trigonal Cs₃H₂Br (space group P-3m1), neutral Cs monovacancy (next to 6 H), 24-atom host supercell | HSE06 | calculated maximum bandgap in the neighbourhood of the Fermi energy 3.599 eV | calculated E_gap (HOMO-LUMO) 0.000 eV | total magnetic moment per cell 1 μB | maximum site-projected spin moment 0.152 μB
MnCo2Ge (space group Fm-3m), Al substituting for Mn, 25% Al | HSE06 | electronic DOS in a window of about ±0.4 eV centered on the Fermi energy 0.322 states/eV per atom | spin polarization near EF -12.14 % | total magnetic moment per cell 17.59 μB | maximum site-projected spin moment 3.646 μB